aqueous complex formation ([Hg(H2O)6]^2+ + C5H7O2^- = [Hg(C5H7O2)(H2O)3]^+ + 3 H2O), ligand, in any protonation state: acetylacetonate by PBE0-D3(BJ)/SMD//B3LYP-D4 with 12 explicit outer waters (remark: the same calculation in ωB97M-V/SMD missed its lab check; the method's mean absolute error on like measurements is 3.3 log units) -> lg K for complex formation at 25 °C 15.5